Computed values

At the HLE16 level, Cs2O8IBr in I-4m2 (+1.5% biaxial strain in the (001) plane) shows a mean electronic dielectric constant ε_∞ of 2.142, a n_∞ (orientational average) of 1.464 and a birefringence Δn (n_e − n_o) of -0.006.

At the LDA level, TcPd2PtO6 in Cmmm (remark: doubtful: it includes the strain energy of another functional's geometry) shows a formation energy per atom of -0.93 eV per atom.

According to r2SCAN, Pt5IrGe2Si in Amm2 has a formation energy per atom of -0.39 eV per atom.

According to r2SCAN, CaZrF6 in R-3 has a static k value of 5.4.

According to r2SCAN, Ca2VO3 in Immm (+0.8% uniaxial strain along [010]) has a highest Gamma-point phonon wavenumber of the calculated cell of 504.5 cm-1, a maximum local spin moment of 2.337 μB, a total energy per atom referenced to zero strain of 0.637 meV atom⁻¹ and a uniaxial stress (+ tensile, − compressive) of 2.050 GPa.

At the HSE06 level, BaBiSe3 in C2/m shows a formation energy per atom of -1.08 eV per atom.

According to MACE-MPA-0 (machine-learned potential), ordered Mg0.75Cd0.25O in Imm2 has a volume per atom of 12.5 Å³/atom.

At the PBEsol level, CaGaInS4 in P4/nbm shows a bulk modulus B of 41 GPa.

According to HSE06, Rh2ZnGe in P4/mmm has a volume per atom of 13.5 Å³/atom.

At the PBEsol level, ordered Cs0.5K0.5H in R3m shows a volume per atom of 25.7 Å³/atom.

At the evGW@r2SCAN level, InAl7N5AsP2 in Pm (+1% uniaxial strain along [010]) shows a computed E_g (direct) of 0.877 eV.

According to PBEsol, Sr2In3Sn in Cm has a longitudinal wave velocity of the polycrystalline aggregate of 3.291 km s⁻¹, a shear sound speed (polycrystalline) of 1.792 km s⁻¹ and a Debye temperature (elastic) of 193.3 K.

At the PET-OMat-S (machine-learned potential) level, L12 Mn3Ge in Pm-3m (-1% biaxial strain in the (001) plane) shows a volume per atom of 12.1 Å³/atom.

At the PBEsol on HSE06 bands with spin–orbit coupling level, GaAl2N3 in P3m1 (-3% uniaxial strain along [0001]) shows a μ_n (directional avg., T = 300 K) of 499.2 cm² V⁻¹ s⁻¹, a longitudinal electron mobility (parallel to stress, 300 K) of 443.1 cm² V⁻¹ s⁻¹, a mean transverse electron mobility (⊥ to the loading axis, 300 K) of 527.3 cm² V⁻¹ s⁻¹, a direction-averaged hole drift mobility at 300 K of 36.26 cm² V⁻¹ s⁻¹, a hole mobility parallel to the applied stress at 300 K of 43.14 cm² V⁻¹ s⁻¹ and a μ_p (⊥ stress, avg., 300 K) of 32.82 cm² V⁻¹ s⁻¹.

At the PBEsol level, BaSr3Bi2In2S10 in Cm shows a hole eff. mass (directional harmonic avg.) of 0.720 mₑ, a Hill shear modulus of 23.88 GPa, an E_Hill of 61.14 GPa, a highest Gamma-point phonon wavenumber of the calculated cell of 346.7 cm-1, a formation energy referenced to the Cmc21 phases of Ba2BiInS5 and Sr2BiInS5 of 1.146 meV atom⁻¹ and a ν (Hill average) of 0.280.

According to HSE12s, TaNbAu3 in Cmcm has a volume per atom of 17.3 Å³/atom.

At the HSE06 level, NbV4Ge in Cmmm shows a bulk modulus B of 200 GPa.

According to HSE06, SrMn2Bi2 in P-3m1 (on the lattice of CaMn2Bi2) has a computed VBM–CBM gap of 0.00 eV.

At the r2SCAN level, zincblende GaN in F-43m (-2.4% biaxial strain in the (001) plane, other dimensions held) shows a ⟨d_NN⟩ of 1.920 angstrom, a min. Ga–1NN distance of 1.920 angstrom and a maximum first-shell Ga–neighbour separation r_max of 1.920 angstrom.

At the PBEsol level, PtSiS in Pca21 (at 10 GPa) shows a volume per atom of 15.2 Å³/atom.

At the PET-OMat-S (machine-learned potential) level, Ba3Sr3P3ICl2 in Cm shows a volume per atom of 35.2 Å³/atom.

At the r2SCAN level, Heusler Fe2GaV (-0.75% biaxial strain in the (001) plane) shows a ρ_calc of 8.578 g cm⁻³, a ⟨d_NN⟩ of 2.445 angstrom, a min. Ga–1NN distance of 2.445 angstrom, a maximum first-shell Ga–neighbour separation r_max of 2.445 angstrom and a lattice strain Δd/d_0 of the (001) planes of 0.571 %.

According to PBEsol, ordered In0.2Al0.8Sb in Imm2 (remark: doubtful) has a static k value of 14.3.

According to LDA, BSi2As in I-42d (+1% biaxial strain in the (100) plane) has a wavenumber of the lowest-lying optical phonon at the Brillouin zone centre (negative if imaginary) of 149.7 cm-1.

According to r2SCAN+D3(BJ), CdSnS3 in R-3 (on the lattice of ZnSnS3) has a ⟨d_NN⟩ of 2.507 angstrom and a mean distance d_avg of the 3 nearest atoms from the Cd site of 2.530 angstrom.

At the PBEsol+D3 level, zincblende ZnSe in F-43m (-1% biaxial strain in the (110) plane) shows a computed VBM–CBM gap of 1.09 eV. When unstrained ZnSe (cubic, F-43m) is measured, the band gap is 2.6 eV.

At the HSE06 level, ordered Si0.5Ge0.5 in P-4m2 (+2% uniaxial strain along [100]) shows a computed VBM–CBM gap of 0.82 eV. In experiments on Si0.5Ge0.5 (alloy, amorphous), the optical gap is 1.45 eV (film, hydrogenated a-Si,Ge:H, about 50 at.% Ge, glow discharge, Tauc plot).

At the SevenNet-l3i5+D3(BJ) (machine-learned potential) level, Xe in P63/mmc (at 3 GPa) (remark: without LO-TO splitting) shows a maximum zone-center phonon frequency (no LO-TO splitting) of 73 cm-1.

At the MACE-MPA-0 (machine-learned potential) level, CaMg2Au2 in I4/mmm shows a Hill shear modulus of 13.99 GPa, an E_Hill of 38.32 GPa, an elastic stiffness constant C11 of 54.22 GPa, an elastic stiffness constant C12 of 44.46 GPa, an elastic stiffness constant C13 of 40.43 GPa and an elastic stiffness constant C33 of 89.48 GPa.

According to PET-MAD-S 1.6 (machine-learned potential), MgZn2O3 in I4/mmm (at 6 GPa) has a volume per atom of 9.3 Å³/atom.

According to r2SCAN, SrMgZn2 in R-3m has a wavenumber of the lowest-lying optical phonon at the Brillouin zone centre (negative if imaginary) of 76.17 cm-1, a phonon contribution to the basal-plane electrical resistivity at 300 K of 15.74 uOhm cm, a 300 K lattice-scattering resistivity along c of 44.02 uOhm cm, an electron-phonon coupling constant λ of 0.490 and a conduction-electron mean free path at 300 K of 7.141 nm.

According to AM05, InGa2P3 in Imm2 has a formation energy per atom of -0.32 eV per atom.